First-principles data

* H3PO4-mediated Si–O bond scission in the SiO2 model cluster SiF3-OSiH3 in water, 2 additional explicit water molecules, 1 M etchant, associative mechanism: ωB97M-V/SMD//B3LYP-D4 (remark: this method missed its lab check) electronic energy of INT3 (adduct) relative to the separated reactants -46.7 kJ mol⁻¹, relative electronic energy of the H-transfer transition state TS4 (separated reactants as zero) -23.7 kJ mol⁻¹, ΔE(INT4, adduct) vs. separated reactants -25.4 kJ mol⁻¹, ΔE_elec(separated reactants → TS5, Si–O bond breaking) -10.3 kJ mol⁻¹, product complex (PC) electronic energy relative to infinitely separated reactants -28.9 kJ mol⁻¹
* gas-phase protolysis Co(acac)2 + H2O2 → Co(acac)(OOH) + Hacac, Hacac: acetylacetone (enol), acac: acetylacetonate: PBE0-D3(BJ)//ωB97X-D3(BJ) (remark: the same calculation in ωB97M-V missed its lab check on transition metals' reaction enthalpies) enthalpy change from reactants to products at 298 K 100.2 kJ mol⁻¹
* the reaction AlCpI* → Al(Cp)* + I* on Al/Cu-terminated η2-CuAl(001) (axes b < c < a): r²SCAN+rVV10//rev-vdW-DF2 (remark: this method puts whole depositions too far uphill; an adsorbate has partly split) reaction energy with each species adsorbed separately 0.26 eV
* V_O near the SiO2/4H-SiC(1-100) interface, 1.3 Å into the amorphous SiO2 from interface 1, at a site bonded to 2 Si, Fermi level at the VBM of 4H-SiC, against O2 molecules: r2SCAN (remark: one site in one model; not converged with the cell's size; not checked against measurements) formation energy (q = +1) 6.55 eV
* low-density amorphous InGaZnO4 (mass density 5.53 g/cm³) containing an O_i defect, at a site where it rests at charge 0 as a peroxide ion, with O bonded to Zn at 1.89 Å, In at 2.10 Å, and O bonded to Ga at 1.88 Å, Zn at 2.13 Å: DD-PBE0 (remark: a learned potential made the glass; not checked against measurements, and a related check on crystals missed; a single hole may be bound too weakly; one site in one model) (0/-) charge transition level below the CBM 1.25 eV, acceptor ionization energy (0/-) 2.27 eV
* Σ3 (111)[1-10] symmetric tilt grain boundary of CsCl-structured RuAl with substitutional Ni on Al sites, 1.62 solute atoms/nm²: r²SCAN + Landauer transport (remark: this method missed its lab check on pure metals' clean boundaries; may not be converged; its magnetic state is unsure) specific resistance for spin-up electrons 3.62 fΩ m², specific resistance for spin-down electrons 3.69 fΩ m²
* cuprite (Cu2O), point defect Cl_O, μ_tot(q = 0) = 1 μB, μ_tot(q = -1) = 0 μB, q = 0 in a metastable atomic configuration: DD-r²SCAN (remark: it has rearranged away from the named sites; one charge is never the lowest (negative U); such values missed their lab check) E(q = 0, Req of q = -1) − E(q = 0, Req of q = 0) 0.22 eV, electron–phonon coupling strength (Huang–Rhys factor) in charge state 0, from the geometry of charge state -1 25, effective vibrational energy ħΩ of the charge 0 state along the 0/-1 configuration coordinate 7 meV, E(q = -1, Req of q = 0) − E(q = -1, Req of q = -1) 0.18 eV, electron–phonon coupling strength (Huang–Rhys factor) in charge state -1, from the geometry of charge state 0 26, effective vibrational energy ħΩ of the charge -1 state along the 0/-1 configuration coordinate 6 meV
* F-covered AlN(0001) (3 F per 4 topmost Al), surface Al atom (bonded to 3 N and F; 1.8 Å below the adsorbate-free surface's top heavy atom; one of 3 alike) beside reacted SiMe3Cl (split into C3H9Si (on F) and Cl (on Al)), adsorbed at an areal density of 1.00/nm²: r²SCAN on r²SCAN+rVV10 geometries (remark: the slab has an unscreened polarization field; other products may be lower) Bader atomic charge q(Al) in the electronic ground state 2.43 e, Bader charge on core-ionised Al, counting the hole's positive charge 2.69 e, initial-state ΔBE(Al 2p3/2) range across like atoms (max − min) 0.44 eV
* monoclinic HfO2(001) after amination, with bridge-bonded NH2 at 3.8 nm⁻² and bridge-bonded OH at 3.8 nm⁻², O atom (bonded to H and C; donating an H bond to O) of intact adsorbed HCOOH, adsorbed at an areal density of 0.95/nm²: r²SCAN ΔSCF on r²SCAN+rVV10 geometries (remark: not checked against measurements; the surface is metastable, as it has a lower form; at best metastable, as a reacted form is lower) O 1s BE shift (ref. O bound to H and C in HCOOH gas) -1.97 eV, O 1s CLS, initial-state component, relative to O bonded to H and C in HCOOH(g) -0.08 eV, final-state contribution to the O 1s core-level shift vs. gas-phase HCOOH O bonded to H and C -1.89 eV
* cubic Ge (Fd-3m, no. 227), Se replacing Ge at a full screw dislocation, Burgers vector 1/2⟨110⟩, line along ⟨110⟩, core structure: glide set, reconstructed with a double period, one defect per 16.1 Å of line: HSE06 on r²SCAN geometries (remark: not checked against measurements; an electronic state is unsure) stable q (core site, EF 48% of the way from VBM to CBM) 0.00 e, most stable charge state in the bulk with the Fermi level 48% of the way up the gap 1 e, charge transition level ε(+2/+1) in the bulk, relative to the VBM 0.35 eV, charge transition level ε(+1/0) in the bulk, relative to the VBM 0.64 eV
* ceria (CeO2), point defect Cr_Ce: r2SCAN (remark: this charge state isn't settled) shortest Cr–O separation, defect charge -2 1.76 Å, Cr off-site displacement, q = -2 0.78 Å
* the reaction SiH4* → SiH3* + H* on Si-terminated Mo3Si(110) precovered with 3.7 PF3 per nm², 1.35 nm² cell: harmonic transition-state theory on RPBE//rev-vdW-DF2 (remark: the layer rearranges into a higher form than its reference, and a lower one may exist) log10 k_fwd (s⁻¹) at 200 °C 11.7, log10 k_fwd (s⁻¹) at 300 °C 12.0, log10 k_fwd (s⁻¹) at 400 °C 12.2, log10 of the backward rate constant in site⁻¹ s⁻¹ at 300 °C and unit coverages 12.0, log10 γ (reaction probability per gas-phase collision with the surface, no blocking by the layer, 300 °C) -3.6
* Si-substituted wurtzite Zn0.67Mg0.33O (cation-site fraction 2.08%) with compensating cation vacancies (cation-site fraction 2.08%), cell and ions relaxed to zero stress, single Zn30Mg16SiO48 SQS cell: HSE06 (remark: not checked against measurements) stiffened longitudinal acoustic velocity along c 6.72 km/s
* hexagonal GaN, (Mn_Ga–Cd_Ga) defect complex, charge 0, spin 3/2, about Cs symmetry, nucleus: N with 1 Mn at 1.79 Å, 2 Ga at 1.96 Å and 1 Cd at 2.26 Å, 1.79 Å from the atom with the most spin: HSE06 PAW-sphere p spin population of the atom -0.105 electrons
* Al(CH3)2 adsorbed on Al-terminated Al3Ta(110) precovered with 17.2 F per nm², slab cell with a surface area of 1.4 nm²: rev-vdW-DF2 (remark: this method missed its lab check on clean surfaces; the surface itself rearranges; the layer rearranges into a lower form than its reference; may include a further rebuilding of the surface; the layer is metastable) energy of formation from Al(s), CH4(g) and H2(g) 0.08 eV
* tetragonal ordered Mg0.5Zn0.5Se (P-4m2, no. 115), point defect H_i, atomically ordered alloy: HSE06 (remark: a lower state may be missing) highest stable charge state 1 e, minimum stable charge state -1 e
* titanium segregated at the Cu(111)∥Al-terminated wz-AlN(0001) coincidence interface, one impurity atom per 0.72 nm², near-coincidence match of 13:9 surface cells, in-plane rotation 13.9°, misfit accommodated by straining AlN -2.2% and -2.2%: PBEsol (remark: not checked against measurements; an idealized interface, with no sites tried inside the AlN) E_seg at the most favorable segregation site, relative to a substitutional site in bulk Cu (negative if bound) -0.26 eV
* the reaction Rh(EtCp)(CO)2(g) → Rh(s) + cyclo[C(CHCH3)CHCHCHCH](g) + 2 CO(g) + 1/2 H2(g): optB88-vdW//rev-vdW-DF2 (remark: this method missed its lab check, putting depositions too far uphill) electronic energy change of the reaction, ΔE 2.43 eV, Gibbs free energy of reaction at 200 °C and 1 bar partial pressure of each gas 0.44 eV, Gibbs free energy of reaction at 300 °C and 1 bar partial pressure of each gas 0.07 eV, Gibbs free energy of reaction at 400 °C and 1 bar partial pressure of each gas -0.28 eV
* antipolar orthorhombic ZrO2 (space group Pbca) in which scandium substitutes for 3.12% of the cations and hydrogen for 1.56% of the anions, cell and ions relaxed to zero stress, single Zr31ScO63H SQS cell: r²SCAN+rVV10 effective CN of H 3.0, d_mean(H), bond length 2.196 Å
* A-type La2O3, (V_O–Ge_La) defect complex, O site (4 × La, 2.37–2.45 Å), q = -1: r2SCAN (remark: such values missed their lab check, which had only other elements) initial-state La 3d core-level binding energy shift relative to the pristine crystal for an atom 2.8 Å from the defect center -0.12 eV, initial-state La 3d core-level binding energy shift relative to the pristine crystal for an atom 3.1 Å from the defect center -0.03 eV, initial-state La 3d core-level binding energy shift relative to the pristine crystal for an atom 3.2 Å from the defect center -0.01 eV, initial-state La 3d core-level binding energy shift relative to the pristine crystal for an atom 3.4 Å from the defect center -0.02 eV, initial-state La 3d core-level binding energy shift relative to the pristine crystal for an atom 3.9 Å from the defect center -0.13 eV, initial-state La 3d core-level binding energy shift relative to the pristine crystal for an atom 4.3 Å from the defect center 0.00 eV
* low quartz (SiO2), (Cu_i–Hf_Si) defect complex, charge 0, spin 1/2, about C1 symmetry, nucleus: O with 1 Si at 1.59 Å and 1 Hf at 1.98 Å, 2.64 Å from the atom with the most spin: HSE06 (remark: this charge is never the stable one) ¹⁷O principal hyperfine coupling constant (smallest in magnitude) -25.4 MHz, oxygen-17 hyperfine interaction tensor eigenvalue with the middle absolute value -26.1 MHz, largest-magnitude principal value of the ¹⁷O hyperfine tensor -66.2 MHz, core-polarisation term of the isotropic ¹⁷O HFCC 10.6 MHz
* amorphous HfO2 on amorphous InGaZnO4, O atom (bonded to 1 H at 0.97 Å and 3 Hf at 2.21 to 2.41 Å; bonded to the added H; 2.9 Å into the amorphous HfO2 from the interface) at interstitial H (charge +1; 3.3 Å into the amorphous HfO2 from the interface) in a stack: PBEsol ΔSCF on HSE06 geometries (remark: atoms' shifts narrowly missed their lab check; one small model of the interface) core-level shift (CLS) of O 1s from its mean binding energy inside the pristine (defect-free) amorphous HfO2 2.28 eV, initial-state component of the O 1s binding-energy shift, referenced to the average peak position inside the pristine a-HfO2 1.62 eV, final-state contribution to the O 1s core-level shift relative to the mean line inside defect-free amorphous HfO2 0.66 eV
* [Cu(NO3)3(H2O)2]- in aqueous media, square pyramidal, doublet, ligand bound by 3 O; ligand, in any protonation state: nitrate: ωB97M-V/SMD//B3LYP-D4 with no outer waters lowest Cu–O(L) Wiberg bond order 0.19, highest Cu–O Wiberg bond index to the ligand 0.21, smallest Wiberg bond order among the Cu–OH2 bonds 0.07, WBI_max(Cu–OH₂) 0.20
* amorphous In-Ga-Zn oxide (In:Ga:Zn = 1:4:1), O atom (bonded to 1 In and 3 Ga; 2.81 Å from the defect) at interstitial H (charge -1; as H on metal; nearest metals Ga at 1.6 Å, Ga at 2.1 Å, In at 3.1 Å, Ga at 3.3 Å and Ga at 3.4 Å): HSE06 on r²SCAN geometries (remark: such values missed their lab check; a learned potential made the glass; usually not the lowest form at this charge; includes a lasting rearrangement of the glass) ¹⁷O NMR quadrupolar coupling parameter C_Q -2.61 MHz
* Si0.5Ge0.5(100)-2×1:H (one per dimer atom) after H→Cl exchange at 6.5 per nm², recoil ejection of GeCl from the surface, whole GeCl group kicked along the outward surface normal, 3 Ge–Si bonds to the surface, group's Ge atom 2.09 Å below the topmost atom, 1.22 nm² cell, 0 K: HSE06 on r²SCAN geometries (remark: not checked against measurements) rigid separation energy of neutral GeCl from the surface (no atoms relaxed) 5.47 eV
* interstitial H in a non-crystalline In-Ga-Sn mixed oxide (In:Ga:Sn = 4:1:1 by moles of metal), N = 155 atoms, sample 2: HSE06 (relaxed in HSE06) + transition-state theory with r²SCAN prefactors (remark: a learned potential made the glass; the activation energy is too high, to judge by measurements on In-Ga-Zn oxides) log10 D (cm²/s) at 100 °C, q = +1 -17.4, log10 D (cm²/s) at 200 °C, q = +1 -14.1, log10 D (cm²/s) at 300 °C, q = +1 -12.0, log10 D (cm²/s) at 400 °C, q = +1 -10.5
* solid-phase BiRh(O2CCF3)4, molecular crystal, space group No. 33, 4 formula units per primitive cell: r²SCAN-D4//rev-vdW-DF2 (remark: the same calculation in rev-vdW-DF2 missed its lab check on differences between like compounds) static sublimation energy without vibrational contributions 151.7 kJ mol⁻¹, subl. enthalpy (298 K, ΔE_static − 2RT approximation) 146.7 kJ mol⁻¹, D4 contribution to ΔE_sub (static) 78.6 kJ mol⁻¹
* Al(Me-amd)(CH3)* on Al-terminated NiAl(100), Me-amd: N,N'-dimethylacetamidinate: rev-vdW-DF2 shortest Al-Al bond length at the adsorbate/surface interface 2.52 Å, smallest bond length between N of the adsorbate and Al of the surface 1.99 Å, smallest bond length between C of the adsorbate and Al of the surface 2.04 Å, longest intra-adsorbate Al-C bond length 2.52 Å, Al–N bond distance in the adsorbate 1.98 Å, longest intra-adsorbate C-N bond length 1.56 Å
* reaction MoH2Cp2* → MoHCp2* + H* on Mo(321) precovered with 10.8 O per nm², slab cell with a surface area of 1.67 nm²: RPBE//rev-vdW-DF2 (remark: an adsorbate's ring lies on the surface, and has nearly left its metal; an adsorbed state may be short-lived; it may split as it lands; no saddle, as the path falls straight to the products; the reactant is unbound in this method, so this means little) forward barrier on the proposed reaction coordinate, measured from the adsorbed reactant 0.07 eV
* interstitial hydrogen in amorphous gallium zinc oxide (Ga:Zn = 1:1), N = 162 atoms, sample 4: DD-PBE0 + transition-state theory with r²SCAN prefactors (remark: a learned potential made the glass; the activation energy is too high, to judge by measurements) trap-limited defect diffusivity at 100 °C as log10(D in cm²/s), EF at the CBM, trapping in charge state -1 -25.7, trap-limited defect diffusivity at 200 °C as log10(D in cm²/s), EF at the CBM, trapping in charge state -1 -20.5, trap-limited defect diffusivity at 300 °C as log10(D in cm²/s), EF at the CBM, trapping in charge state -1 -17.1, trap-limited defect diffusivity at 400 °C as log10(D in cm²/s), EF at the CBM, trapping in charge state -1 -14.8
* gaseous Ti(CH2Ph)Cl3⁻, doublet, anion of: (benzyl)trichlorotitanium: ωB97X-D3(BJ) charge on the Ti atom from Hirshfeld population analysis (HPA) 0.31 e, Hirshfeld charge on the benzyl ligand -0.37 e, Hirshfeld q_min(Cl) -0.33 e, highest net charge on an individual chlorine atom from Hirshfeld population analysis -0.29 e, integrated spin density on the Ti atom (Hirshfeld partitioning) 0.91, Hirshfeld spin population on the benzyl ligand 0.01
* a-GeSe2, one Cl2 molecule, most stable site in a single supercell, center 3.35 Å from the nearest unperturbed host atom, shortest guest–host distance d(Cl–Se) = 2.66 Å: r²SCAN+rVV10 (remark: not checked against measurements; a learned potential made the glass; for the intact gas, which may also react with the glass; the gas is partly an ion, which semilocal DFT favours) energy of solution from the gas phase (negative if energetically favourable) -0.50 eV, ZPE correction to the solution energy 0.02 eV